Bi/GaAs (100) Schottky junction by DFT-r2SCAN → interfacial energy per unit area (γ_int) 0.686 J/m2
WSi2/CdS (000-1) Schottky junction by DFT-r2SCAN → interfacial energy per unit area (γ_int) 1.63 J/m2
CaSi on InGaAs2(110) by DFT-r2SCAN → interfacial energy per unit area (γ_int) -0.281 J/m2
RhSi/Si (110) Schottky junction by DFT-r2SCAN → interfacial energy per unit area (γ_int) 1.15 J/m2
IrGe/Ge (111) Schottky junction by DFT-r2SCAN → interfacial energy per unit area (γ_int) 0.487 J/m2
SrGe/Si (111) Schottky junction by DFT-r2SCAN → interfacial energy per unit area (γ_int) 0.301 J/m2
Pd/InP (110) Schottky junction by DFT-r2SCAN → interfacial energy per unit area (γ_int) -1.95 J/m2
Re/InP (100) Schottky junction by DFT-r2SCAN → interfacial energy per unit area (γ_int) 0.857 J/m2
WSi2 on CdSe(0001) by DFT-r2SCAN → interfacial energy per unit area (γ_int) 1.90 J/m2
Os/GaSb (100) Schottky junction by DFT-r2SCAN → interfacial energy per unit area (γ_int) 1.70 J/m2
Ti5Si3/AlAs (001) Schottky junction by DFT-r2SCAN → interfacial energy per unit area (γ_int) 0.767 J/m2
NiSi on Si(110), with segregated Se by DFT-r2SCAN → interfacial energy per unit area (γ_int) 1.19 J/m2
Cd/CdTe (001) Schottky junction by DFT-r2SCAN → interfacial energy per unit area (γ_int) 0.452 J/m2
Zr/CdS (000-1) Schottky junction by DFT-r2SCAN → interfacial energy per unit area (γ_int) -2.00 J/m2
Ti on Ge(110) by DFT-r2SCAN → interfacial energy per unit area (γ_int) -1.49 J/m2
Ag/CdS (10-10) Schottky junction by DFT-r2SCAN → interfacial energy per unit area (γ_int) 0.719 J/m2
Re/InGaP2 (110) Schottky junction by DFT-r2SCAN → interfacial energy per unit area (γ_int) 1.39 J/m2
Al/GaAs (100) Schottky junction by DFT-r2SCAN → interfacial energy per unit area (γ_int) 0.614 J/m2
Mo5Si3 on Ge(111) by DFT-r2SCAN → interfacial energy per unit area (γ_int) 1.34 J/m2
Rh2Ge/InP (110) Schottky junction by DFT-r2SCAN → interfacial energy per unit area (γ_int) 0.349 J/m2
AuAl2/In2AsP (110) Schottky junction by DFT-r2SCAN → interfacial energy per unit area (γ_int) 0.632 J/m2
Y5Ge3 on Si(001) by DFT-r2SCAN → interfacial energy per unit area (γ_int) 0.328 J/m2
AuAl2/InAlAs2 (001) Schottky junction by DFT-r2SCAN → interfacial energy per unit area (γ_int) 0.772 J/m2
Ru2Si/AlP (110) Schottky junction by DFT-r2SCAN → interfacial energy per unit area (γ_int) 0.424 J/m2
Pt/ZnS (110) Schottky junction by DFT-r2SCAN → interfacial energy per unit area (γ_int) 1.00 J/m2
Nb/CdTe (001) Schottky junction by DFT-r2SCAN → interfacial energy per unit area (γ_int) 0.467 J/m2
Ta2Si on Si(111) by DFT-r2SCAN → interfacial energy per unit area (γ_int) 1.48 J/m2
ZrSi2/CdTe (001) Schottky junction by DFT-r2SCAN → interfacial energy per unit area (γ_int) 0.0499 J/m2
Mo/InAlP2 (110) Schottky junction by DFT-r2SCAN → interfacial energy per unit area (γ_int) 1.02 J/m2
V/GaAs (100) Schottky junction by DFT-r2SCAN → interfacial energy per unit area (γ_int) 0.214 J/m2
In/Ge (100) Schottky junction by DFT-r2SCAN → interfacial energy per unit area (γ_int) 0.459 J/m2
Rh/Cd2SeTe (001) Schottky junction by DFT-r2SCAN → interfacial energy per unit area (γ_int) 0.796 J/m2